LaSi10 (space group P63/mmc) by r²SCAN -> Bader volume averaged over La sites 21.0 Å^3, Bader volume averaged over Si sites 16.8 Å^3
Nb4YS8 (space group P63/mmc) by r²SCAN -> Bader volume averaged over Y sites 15.1 Å^3, Bader volume averaged over Nb sites 13.2 Å^3, Bader volume averaged over S sites 25.1 Å^3
AgYSe2 (space group R-3m) by r²SCAN+rVV10 -> Bader volume averaged over Ag sites 33.1 Å^3, Bader volume averaged over Y sites 15.1 Å^3, Bader volume averaged over Se sites 35.8 Å^3
AcMg2VN4 (space group Pmn21) by r²SCAN -> Bader volume averaged over Mg sites 5.5 Å^3, Bader volume averaged over Ac sites 23.6 Å^3, Bader volume averaged over V sites 7.9 Å^3, Bader volume averaged over N sites 18.3 Å^3
Pt5Pd5V (space group P1) by r²SCAN -> Bader volume averaged over V sites 9.6 Å^3, Bader volume averaged over Pd sites 14.5 Å^3, Bader volume averaged over Pt sites 16.3 Å^3
InBiTe3 (space group P21/m) by r²SCAN+rVV10 -> Bader volume averaged over Bi sites 29.1 Å^3, Bader volume averaged over In sites 24.0 Å^3, Bader volume averaged over Te sites 46.7 Å^3
BaCe2MnN4 (space group Cmcm) by r²SCAN -> Bader volume averaged over Ba sites 24.7 Å^3, Bader volume averaged over Ce sites 17.1 Å^3, Bader volume averaged over Mn sites 10.4 Å^3, Bader volume averaged over N sites 15.5 Å^3
BeB2H6 (space group Ibam) by r²SCAN+rVV10 -> Bader volume averaged over Be sites 1.7 Å^3, Bader volume averaged over B sites 5.6 Å^3, Bader volume averaged over H sites 10.2 Å^3